First-principles data

Within rev-vdW-DF2, the (101) surface of NiFe (I41/amd) (12.5 Å film) is found to have a vacuum work function of 4.77 eV. Within PBEsol, the (110) surface plane of tetragonal ZnAg4Sc5 (P4/mmm) (4.8 Å thick) is found to have a vacuum work function of 3.67 eV.